| formula | space group | functional | average distance between Ca and its 15 nearest neighbours [Å] |
|---|---|---|---|
| SrCaPdNiAs4 | P1, triclinic | r2SCAN | 3.321 |